DFT results

compound; space group; case; theory; remark; result
transfer of an H atom from adsorbed Mo((CH3)3CN)2(N(CH3)2)2 to the Mo(321) surface, giving Mo((CH3)3CN)2(CH3NCH2)(N(CH3)2)* + H*, with 16.2 B atoms per nm² already adsorbed; -; simulation cell of 1.67 nm² in the surface plane; harmonic transition-state theory on rev-vdW-DF2; "this method missed its lab check on clean surfaces' barriers; an adsorbed state may be short-lived; the barrier may be far too high, as the path may not begin at the reactant's lowest pose; only an estimate, as no saddle converged; may be too fast, as any rise to the separated fragments isn't counted"; "log10 of the forward rate constant in s⁻¹ at 200 °C -1.4; log10 of the forward rate constant in s⁻¹ at 300 °C 1.2; log10 of the forward rate constant in s⁻¹ at 400 °C 3.0"
Ge-I; -; F-S pair (F_i–S_Ge), at the measured lattice, charge +1, atom: S with 4 Ge at 2.45 to 3.00 Å, part of the defect; r²SCAN ΔSCF; "such values missed their lab check, which had only other elements; one k-point can split like atoms by about 0.3 eV; less sure, as charge may have moved towards the hole"; "S 2p XPS chemical shift vs. S on the Ge site (q = 0) 0.64 eV; final-state screening term in ΔEB(S 2p) relative to S_Ge(q = 0) -0.03 eV"
OH-terminated α-cristobalite SiO2(101) with 4.9 single Si-OH groups per nm²; -; "band of the torsion of OH bonded to Hf (mixed with the bend of OH bonded to Hf and Si; one mode per cell) at the reacting site after the step O-HfCl2(OH)* + H2O → O-HfCl(OH)2* + HCl (earlier: HfCl4 binds at O-H and loses Cl as HCl, then H2O replaces the grafted group's Cl with OH, releasing HCl), lateral cell size 1.6 nm²"; rev-vdW-DF2; "such values missed their lab check in r2SCAN+rVV10; the product may have lower forms; less sure, as it couples to atoms that were held"; ω_harm 448 cm^-1
product complex of the gas-phase abstraction WH2Cp2 + F → WHCp2 + HF; -; multiplicity = 2; ωB97X-D3(BJ); -; "ΔS with respect to the free reactants at 298 K and 1 bar -96.1 J/(mol K); q_Hirshfeld (first reactant fragment) 0.26 e; net spin population on the first reactant fragment 1.00"
tetragonal (P42/nmc) Hf0.5Zr0.5O2 with Er on 6.25% of the cation sites and compensating vacancies on 1.56% of the O sites; -; clamped to the polar phase's (001) plane at -2% biaxial strain, in its own lowest orientation, one quasi-random Hf15Zr15Er2O63 cell; HSE06 on r²SCAN+rVV10 geometries; "not checked against measurements; 4f levels left out"; "shift of the highest occupied level from its position in the polar Pca2_1 film, using anion alignment -0.03 eV; CBM relative to the polar Pca21 film's CBM, anion-aligned 0.76 eV"
F at the Cu(111)/α-Al2O3(0001) coincidence interface with Al-terminated α-Al2O3; -; A = 0.72 nm² per solute, coincidence lattice of 13:4 surface meshes, azimuthal rotation 13.9°, Al2O3 strained by -4.2% and -4.2%; PBEsol; "the same calculation in r2SCAN missed its lab check; an idealized interface, with no sites tried inside the Al2O3; the cell's two interfaces act on each other across the thin layer; the fracture surfaces are metastable"; Rice-Wang ΔW_sep per solute, solute retained on the cleaved Cu surface (< 0 embrittling) -1.04 eV
amorphous GaZnO_x (Ga/Zn = 1/1); -; "O atom (bonded to 1 Ga and 3 Zn; 3.95 Å from the defect) at interstitial H (charge +1; as a hydroxyl; nearest metals Zn at 2.2 Å, Zn at 2.5 Å, Ga at 2.7 Å, Zn at 2.7 Å and Ga at 2.8 Å)"; HSE06 on r²SCAN geometries; "such values missed their lab check; a learned potential made the glass; includes a lasting rearrangement of the glass"; C_Q (e²qQ/h) of ¹⁷O -4.11 MHz
zinc-blende InP; F-43m, #216; Ga substituting for P (GaP), net charge 0, S = 1 spin state, roughly trigonal (C_3v); HSE06; the ground state is unsure; "integrated spin density summed over all Ga sites 0.63 electrons; integrated spin density summed over all In sites 0.65 electrons; integrated spin density summed over all P sites 0.72 electrons"
amorphous In-Ga-Zn oxide (In:Ga:Zn = 1:4:1); -; O atom (bonded to 2 Ga and 1 Zn at 1.80 to 1.98 Å), defect-free, quenched sample 4; LAK on r²SCAN geometries; "such values missed their lab check; a learned potential made the glass"; C_Q (e²qQ/h) of ¹⁷O 2.15 MHz
one O atom on free-standing graphene with a four-atom hole (one C and its three neighbours); -; -; r²SCAN+rVV10; "barely checked against measurements; a lower site may be missing"; "binding energy Eb at the lowest-energy site (with respect to the isolated atom, positive for binding) 7.40 eV; E(adsorbed) − E(sheet) − ½E(O2), deepest site -4.60 eV; energy of the most stable site referenced to the pristine-sheet adatom -5.61 eV"
polar orthorhombic HfO2 (space group Pca2_1) with 6.25% of the cations replaced by Ca and 12.5% by Ta; -; stress-free, Hf26Ta4Ca2O64 SQS supercell, one configuration; r²SCAN; the atoms moved further after the cell was relaxed, which leaves some stress; "orientationally averaged static dielectric constant, clamped cell 23.8; static dielectric tensor component ε11 at fixed strain, with 1 along the long axis a 20.5; strain-clamped static dielectric constant εbb 26.5; static dielectric tensor component ε33 at fixed strain, with 3 along the polar axis c 24.4"
intermediate in the aqueous cleavage of the Ge-Si bond of GeH(SiH3)2-SiH3 (a cluster model of SiGe) by water (helped by NH3); -; "3 further explicit waters, etchant at 1 mol/L, direct path with no adduct; at this point: with the bond broken and a new group on the center"; B3LYP-D4/C-PCM; -; "length of the Ge–Si bond to the leaving group 4.144 angstrom; Ge-O bond length (entering group) 1.848 angstrom; angle subtended at the central atom by the added group and the leaving group 50 deg"